DFT results

| Compound | Space group | Functional | Result |
|---|---|---|---|
| TiMn8Sr5Ba4O27 | R3m | r²SCAN | density 5.48 g/cm³ |
| InZr3C2Sb | R3m | PBEsol | density 7.32 g/cm³; energy above competing phases 51 meV/atom; states at Fermi level 0.33 per eV per atom |